Calculations on a neutral Mg vacancy in Mg2LaZn4 in I4/mmm (28-atom cell) with DFT (PBEsol) yield a DOS within ~0.4 eV of EF of 0.473 states/eV per atom.
With HSEsol, we obtain for carbon-site oxygen (O_C) (site 2 of 2) in Mo2C in P-31m (1 in 9) a DOS within ~0.4 eV of EF of 0.482 states/eV per atom.
With DFT (PBEsol), we obtain for Ba2Au5As3 in C222 a DOS within ~0.4 eV of EF of 0.330 states/eV per atom.
With DFT (PBEsol), we obtain for a neutral iron vacancy (V_Fe) in BaFeRhAs2 in I-4m2 (25-atom cell) a DOS within ~0.4 eV of EF of 0.617 states/eV per atom.
Calculations on Zn substituting for Au in Ti6PtAu in Pm-3 (1 in 4) with r²SCAN+SOC yield a DOS within ~0.4 eV of EF of 1.095 states/eV per atom.
Calculations on W2TiMoS8 in Pmm2 with r²SCAN+rVV10 yield a DOS within ~0.4 eV of EF of 0.257 states/eV per atom.
Calculations on neutral tellurium on the selenium site (Te_Se) (site 4 of 9) in HfPt4Se9Te in P3m1 (45-atom cell) with r2SCAN meta-GGA yield a DOS within ~0.4 eV of EF of 0.215 states/eV per atom.
Calculations on a neutral aluminum vacancy (V_Al) (next to 8 Cu) in RuNiCu8Al2 in P3m1 (36-atom cell) with HSE03 yield a DOS within ~0.4 eV of EF of 0.382 states/eV per atom.
Calculations on neutral nitrogen in an interstitial position (N_i) in Nb3MoCo8 in P3m1 (36-atom cell) with SOGGA yield a DOS within ~0.4 eV of EF of 1.474 states/eV per atom, a spin polarisation of the electronic states near the Fermi level of -12.58 %, a cell spin magnetic moment of 16.57 Bohr magnetons and a maximum local spin moment of 1.137 Bohr magnetons.
With DFT-LDA, we obtain for Au substituting for Co (next to 4 Co and 4 Ir) in IrCo2Ga in F-43m (1 in 16) a DOS within ~0.4 eV of EF of 1.205 states/eV per atom, a spin polarisation of the electronic states near the Fermi level of -58.53 %, a cell spin magnetic moment of 22.79 Bohr magnetons and a maximum local spin moment of 1.629 Bohr magnetons.
With SOGGA, we obtain for InAu2Bi in Pmmn a DOS within ~0.4 eV of EF of 0.379 states/eV per atom.
Calculations on silicon-site indium (In_Si) (site 4 of 7) in MoSi7C8 in P3m1 (4.76% In) with DFT (PBEsol) yield a DOS within ~0.4 eV of EF of 0.162 states/eV per atom.
Calculations on RbAmCO5 in P63/mmc with PBEsol+U (remark: doubtful) yield a DOS within ~0.4 eV of EF of 0.036 states/eV per atom and a spin polarisation of the electronic states near the Fermi level of 100 %.
Calculations on zirconium-site titanium (Ti_Zr) (site 2 of 3) in ordered Hf0.5Zr0.5C in P3m1 (1 in 9) with r²SCAN+rVV10 yield a DOS within ~0.4 eV of EF of 0.132 states/eV per atom.
With r²SCAN+SOC, we obtain for a neutral platinum vacancy (V_Pt) (next to 6 Al, 4 Nb and 2 Pt) in NbMoPt2Al4 in Pmm2 (32-atom cell) a DOS within ~0.4 eV of EF of 0.518 states/eV per atom.
With HISS, we obtain for indium-site sodium (Na_In) in Nb3In in Pm-3n (1 in 8) a DOS within ~0.4 eV of EF of 0.798 states/eV per atom.